We ran r²SCAN on Sc2Ti2O5S2 (I4/mmm) and found that its basal-plane hole effective mass is 0.52 m_e. When CsTmCdTe$_3$ (cesium thulium cadmium telluride) (Cmcm, No. 63) is calculated with r²SCAN+rVV10, the hole effective mass along the a axis is 0.21 m_e, the c-axis hole effective mass is 0.96 m_e and the m$_h$* along b is 2.5 m_e.